Calculated properties

Crystal, Space group, Functional, Result
Y2CuAu4Ga3, P-4m2, DFT (r2SCAN), interband ε2 at 0.5 eV 87; interband ε2 at 0.75 eV 47; interband ε2 at 1 eV 32; interband ε2 at 1.25 eV 23; interband ε2 at 1.5 eV 19; interband ε2 at 2 eV 9.1
Pt12AgZn3, P4/mmm, DFT (r2SCAN), interband ε2 at 0.5 eV 110; interband ε2 at 0.75 eV 64; interband ε2 at 1 eV 56; interband ε2 at 1.25 eV 37; interband ε2 at 1.5 eV 31; interband ε2 at 2 eV 22
LiAgF5, "I-4, No. 82", DFT (r2SCAN), interband ε2 at 0.5 eV 0.00; interband ε2 at 0.75 eV 0.00; interband ε2 at 1 eV 0.01; interband ε2 at 1.25 eV 0.08; interband ε2 at 1.5 eV 0.17; interband ε2 at 2 eV 0.30
tetragonal CoSe, "P4/nmm, No. 129", r2SCAN+rVV10, interband ε2 at 3 eV 9.1; interband ε2 at 5 eV 5.3
Y2Zn16In, "R3m, No. 160", DFT (r2SCAN), interband ε2 at 0.5 eV 58; interband ε2 at 0.75 eV 54; interband ε2 at 1 eV 45; interband ε2 at 1.25 eV 34; interband ε2 at 1.5 eV 34; interband ε2 at 2 eV 34
AcTcPO, "P4/nmm, No. 129", DFT (r2SCAN), interband ε2 at 3 eV 6.9; interband ε2 at 5 eV 4.6
TbB4, "P4/mbm, No. 127", DFT (r2SCAN), interband ε2 at 3 eV 7.9; interband ε2 at 5 eV 8.6
ScNiZn2, "F-43m, No. 216", DFT (r2SCAN), interband ε2 at 3 eV 9.6; interband ε2 at 5 eV 9.0